Calculated properties

Ga3AlP4 [P-43m], Hf on Al's site, an ordered alloy, with the pure elements as reservoirs | HSE (remark: a hybrid suits this metal reservoir poorly; not checked against measurements) | formation energy ΔEf with the Fermi level at the center of the bandgap 1.10 eV | lowest-formation-energy charge state at midgap 1 e | defect formation energy at the valence band maximum (q = +1) -0.04 eV | defect formation energy at the valence band maximum (q = 0) 1.64 eV | defect formation energy at the valence band maximum (q = -1) 3.86 eV
hydroxylated monoclinic HfO2(-111), with 2.3 terminal OH and 2.3 bridging OH per nm², band of the O-H stretch of hydrogen-bonded OH bonded to two Hf (the higher in wavenumber of 2 such; one mode per cell) at the reacting site after the step O-H* + MoOCl4 → O-MoOCl3* + HCl, 1.3 nm² cell | GGA-PBEsol (remark: such values missed their lab check in r2SCAN+rVV10; other bonds also changed, which the equation doesn't show; the product may have lower forms) | ν̃_harm 2910 cm-1
surface step AlH(CH3)Cl* → AlHCl* + CH3* on aluminum/copper-terminated θ-CuAl2(101) | RPBE//rev-vdW-DF2 (remark: this method puts whole depositions too far uphill) | energy of reaction with all species adsorbed separately 0.09 eV
a-InZnO (In:Zn = 1:2), O atom (bonded to 1 In and 3 Zn; 2.59 Å from the defect) at an O vacancy with one H 4.2 Å away (charge -1; as H on metal; the missing O was bonded to 2 In and 2 Zn; the metals nearest to the vacant site are In at 1.6 Å, Zn at 2.0 Å, Zn at 2.5 Å, In at 3.1 Å and Zn at 3.3 Å) | HSE06 on r2SCAN geometries (remark: such values missed their lab check; a learned potential made the glass; it may ionize in a larger cell; metals trap two of the electrons, and in HSE06 such forms are almost never as stable as charge +1; the sign means little, as η is near 1) | C_Q(¹⁷O) -2.60 MHz
gas-phase dissociative electron attachment e⁻ + SeH(NEt2) → SeH⁻ + NEt2 | r2SCAN-D4//ωB97X-D3(BJ) (remark: not checked against measurements) | Eth (thermochemical, 0 K) -0.33 eV
the aqueous cleavage of the Si-O bond of SiF3-OZr(OH)3 (a cluster model of a silicate of Zr) by OH⁻, 3 further explicit waters, etchant at 1 mol/L, associative path | PBE0-D3(BJ)/SMD//B3LYP-D4 (remark: this method missed its lab check; the change with temperature is unreliable; the metal has fewer neighbors than in many solids, so may react far more easily than its film; the metal may hold too few waters; forms with a further bridge, which can be much lower, were left out) | log10(k_Eyring/s⁻¹) per bond at 80 °C with 1 mol/L etchant 5.9
HfO4Zr [Pc], H–Sc defect pair (H_i–Sc_Hf), an ordered alloy, in its lowest form at each charge | DD-r2SCAN (remark: the supercell may bias an open shell's anisotropy; not checked against measurements) | gradient of formation energy against tensile biaxial strain, (001) plane, charge +1, p-type limit (EF at VBM) -9 meV/% | strain sensitivity of the charged-state formation energy at the VBM, q = +1, uniaxial tensile stress along [100], signed per unit tensile strain -13 meV/%
α-Al2O3 [R-3c], Zn–Zn defect pair (Zn_Al–Zn_Al), in its lowest form at each charge | r²SCAN (remark: the supercell may bias an open shell's anisotropy; not checked against measurements) | algebraically smallest eigenvalue of Pij, the elastic dipole tensor, in the 0 charge state (positive if the crystal expands) 11.7 eV | P2 (q = 0), elastic dipole tensor eigenvalue with P1 ≤ P2 ≤ P3 (positive for expansion) 14.3 eV | largest eigenvalue of the defect force-dipole tensor at charge 0 (positive when the defect expands the lattice) 15.0 eV
a-GaZnO (Ga:Zn = 5:1), O atom (bonded to 3 Ga; 3.01 Å from the defect) at an O vacancy holding one H (charge +1; as H on metal; the missing O was bonded to 3 Ga; nearest metals Ga at 1.8 Å, Ga at 2.3 Å, Ga at 3.1 Å, Zn at 3.1 Å and Ga at 3.5 Å) | HSE06 on r2SCAN geometries (remark: such values missed their lab check; a learned potential made the glass) | C_Q(¹⁷O) 5.50 MHz
isolated scandium adatom on an unsupported 2H-MoTe2 monolayer | rev-vdW-DF2 (remark: such values missed their lab check) | (2+/+) defect level above the top of the valence band -0.13 eV | (2+/+) defect level below the bottom of the conduction band 1.24 eV | ε(+2/+1) − E_vac -5.21 eV
bare GaN(10-10), ordered monolayer of the carboxylic acid C9H18O2 (R-COOH → RCOO* + H*, R = octyl, H* on a surface anion), 4.06 molecules per nm², 2 per cell | BEEF-vdW on rev-vdW-DF2 geometries (remark: this kind of calculation missed its lab check; such changes were mostly too negative) | work function change upon coating (vacuum level shift, no band bending) -0.75 eV
amorphous In-Ga oxide (In:Ga = 2:1), O atom (neighbours Ga at 1.86 Å (which has 4 O), In at 2.25 Å (5 O), In at 2.35 Å (6 O), In at 2.41 Å (6 O); 2.4 Å from the defect) at an O vacancy (charge 0; the missing O was bonded to 1 In and 2 Ga; nearest metals Ga at 1.7 Å, Ga at 2.0 Å, In at 2.4 Å, In at 2.9 Å and Ga at 3.7 Å) | r2SCAN ΔSCF (remark: not checked against measurements; a learned potential made the glass; it may ionize in a larger cell) | O 1s core-level shift (CLS) from the mean O binding energy in the pristine film 0.08 eV
c-Si, Bi–Au defect pair (Bi_Si–Au_Si), in its lowest form at each charge | HSE (remark: the spin is unsure) | (+/0) defect level above the top of the valence band 0.25 eV | dε(+1/0)/dP, referenced to the VBM -3 meV/GPa | pressure coefficient of the depth of the (+1/0) charge transition level below the conduction band edge -14 meV/GPa
single Ga atom on unsupported 1H-phase MoTe2 monolayer with one substitutional O at an upper-face Te site, where it lands from below | r2SCAN+rVV10 (remark: this method missed its lab check) | vertical displacement from the sheet midplane, upward positive -3.77 Å
gas-phase protolysis Co(Me-amd)2 + HCOOH → Co(Me-amd)(HCOO) + HMe-amd, HMe-amd: N,N'-dimethylacetamidine, Me-amd: N,N'-dimethylacetamidinate | PW6B95-D3(BJ)//ωB97X-D3(BJ) (remark: the same calculation in ωB97M-V missed its lab check on transition metals' reaction enthalpies) | molar reaction enthalpy ΔrH at T = 298 K -27.9 kJ mol⁻¹
the reactant complex of the gas-phase oxidative addition Ir(Me-amd)(CO)2 + SiH2Cl2 → Ir(Me-amd)(SiH2Cl)Cl(CO)2, singlet; Me-amd: N,N'-dimethylacetamidinate | ωB97X-D3(BJ) | r(Si–Cl) of the scissile bond 2.06 Å | Mayer bond order of the reaction's scissile Si–Cl bond 1.11 | Ir–Si distance (bond formed in the reaction) 3.64 Å | iridium-silicon bond order from Mayer analysis for the bond that the reaction forms 0.04 | Ir–Cl distance (bond formed in the reaction) 4.93 Å | iridium-chlorine bond order from Mayer analysis for the bond that the reaction forms 0.00
CH2CH2I adsorbed on Mo(110) precovered with 5.3 I per nm², 1.12 nm² cell | optB88-vdW//rev-vdW-DF2 (remark: the same calculation in rev-vdW-DF2 missed its lab check on clean surfaces; the layer rearranges into a higher form than its reference, and a lower one may exist) | E_form (ref. CH4(g), HI(g), H2(g)) 1.46 eV
silver at the coincidence-site-lattice interface between ruthenium (0001) and titanium (0001), one solute atom per 1.01 nm², matched at 16:13 surface cells, rotated by 13.9°, Ti strained by 2.2% and 2.2% | r²SCAN (remark: this method missed its lab check; an idealized interface, with no sites tried inside the Ti; a lower structure may exist; the conductor would break within itself first) | change in Griffith work of interfacial separation per solute atom (Rice-Wang, negative if embrittling), solute on the ruthenium fracture surface -1.14 eV | change in work of separation per unit area (solute on the Ru fracture surface) -0.18 J m-2
thermal ALD of RuSi on Ru/Si-terminated CsCl-type RuSi(110) from Ru(Me-amd)2(CO)2, then SiH4, doses: 10 Pa for 2 s then 100 Pa for 10 s, with 5 s purges, Me-amd: N,N'-dimethylacetamidinate | a mean-field microkinetic model on rev-vdW-DF2 (worse than guessing on published processes) (remark: this model missed its lab check; growth from the precursor alone may be false; the model has no sink for the precursor's carbon, so any that stays limits growth; saturation is unsure, as dense layers rebuild the surface; unlimited, CVD-like growth from an endless supply of gas, off the film's composition, with solid Si3N4 favoured) | net Ru growth per cycle at 400 °C 0.47 atoms/nm² | net Si growth per cycle at 400 °C 0.70 atoms/nm²
4H-CSi, O–C defect pair (O_i–C_i), 4H polytype, charge -1, Cs symmetry, local vibrational mode: the 2nd highest of 5 found about its light atoms | r²SCAN | ν_harm 1067 cm-1 | harmonic frequency with ¹³C substituted for ¹²C at the defect C atom 1059 cm-1 | harmonic wavenumber after ¹⁶O → ¹⁸O isotopic substitution of the defect's oxygen 1066 cm-1 | ω_harm (¹²C → ¹³C at one C 1.41 Å from defect C) 1041 cm-1
NbSi2 [P6_222], solute Ni atoms, rich limits set by the pure elements or spontaneous vacancies, ignoring other compounds | optB86b-vdW on r2SCAN geometries (remark: the same calculation in r2SCAN missed its lab check; this route is in doubt) | activation energy for Nb-vacancy-mediated diffusion at equilibrium under Nb-rich conditions, referenced to the most stable site 10.13 eV | Q (V_Nb mechanism, equilibrium, Si-rich, from the most stable site) 6.29 eV
2H-MoS2 [P6_3/mmc], H in an interstitial position (H_i), net spin 1 μB at charge 0 and 0 μB at charge -1 | HSE | generalized coordinate change ΔQ, charge states 0/-1 1.30 amu^½ Å | largest single-atom relaxation between charge states 0 and -1 0.23 Å
amorphous In-Ga-Zn oxide (In:Ga:Zn = 1:1:2), Ga atom (with a share of the trapped electrons; neighbours O at 1.88, 1.91 and 1.92 Å; nearest metal Zn at 2.58 Å; 1.63 Å from the defect) at an O vacancy with one H 2.2 Å away (charge -1; as H on metal; the missing O was bonded to 2 Ga and 1 Zn; the metals nearest to the vacant site are Ga at 1.6 Å, Zn at 1.7 Å, Ga at 2.7 Å, Zn at 3.1 Å and Zn at 3.2 Å) | LAK ΔSCF on r2SCAN geometries (remark: not checked against measurements; a learned potential made the glass; metals trap two of the electrons, and in HSE06 such forms are almost never as stable as charge +1; includes a lasting rearrangement of the glass; without the cell's charged background, about 0.2 eV higher per unit of positive charge) | Ga 2p core-level shift (CLS) from the mean Ga binding energy in the pristine film -0.58 eV
a-InZnO (In:Zn = 5:1), O atom (bonded to 3 In; 2.98 Å from the defect) at an O vacancy with one H 3.7 Å away (charge -1; as H on metal; the missing O was bonded to 3 In; the metals nearest to the vacant site are In at 1.9 Å, In at 2.0 Å, In at 2.4 Å, In at 2.7 Å and Zn at 4.0 Å) | LAK on r2SCAN geometries (remark: such values missed their lab check; a learned potential made the glass; the structure isn't a minimum in HSE06; it may ionize in a larger cell; metals trap two of the electrons, and in HSE06 such forms are almost never as stable as charge +1; the sign means little, as η is near 1) | C_Q(¹⁷O) -3.93 MHz